Computed values

At the DFT-LDA level, MoNaCl6 in R-3 (+2% uniaxial strain along [0001]) shows a density of states within about 0.2 eV of the Fermi energy of 0.729 states/eV per atom, a near-EF spin polarization of 92.82 %, a largest local spin magnetic moment μ_spin of 0.809 μB, a strain energy per atom of 1.056 meV per atom and a uniaxial stress (+ tensile, − compressive) of 0.670 GPa.

At the DFT-LDA level, Sn2Ru2LaY in P4mm (on the lattice of CaLaRu2Sn2) shows a density of states within about 0.2 eV of the Fermi energy of 0.743 states/eV per atom.

According to r2SCAN meta-GGA, TaZrTi2N4 in Pmm2 has a density of states within about 0.2 eV of the Fermi energy of 0.425 states/eV per atom.

At the HISS level, La2AsS in P4/mmm shows a density of states within about 0.2 eV of the Fermi energy of 0.285 states/eV per atom, an average vF of 8.583 10⁵ m/s, a Hill shear modulus of 48.79 GPa, an isotropic Young's modulus in the Voigt–Reuss–Hill (VRH) scheme of 121.8 GPa, a single-crystal elastic constant C11 of 140.5 GPa and a single-crystal elastic constant C12 of 73.35 GPa.

According to HSEsol, SrCuIn3 in I4mm has a density of states within about 0.2 eV of the Fermi energy of 0.348 states/eV per atom.

At the HISS level, LaRu2In2B in P4/mmm shows a density of states within about 0.2 eV of the Fermi energy of 0.253 states/eV per atom.

At the OFR2 level, InCuPd2 in P4/mmm shows a density of states within about 0.2 eV of the Fermi energy of 0.235 states/eV per atom and an average vF of 6.502 10⁵ m/s.

According to optPBE-vdW, TaO (tantalum monoxide) in P4/nmm (-1.2% uniaxial strain along [001]) has a density of states within about 0.2 eV of the Fermi energy of 0.633 states/eV per atom and an average vF of 4.102 10⁵ m/s.